NiAl bicrystal (CsCl structure type) with Al atoms replaced by S at its Σ9 (221)[1-10] symmetric tilt boundary, GB solute coverage = 1.35 atoms nm⁻² by RPBE (remark: not checked against measurements; a lower structure may exist) => ΔE_seg, most stable site, referenced to the like site in bulk NiAl (negative for binding) -1.36 eV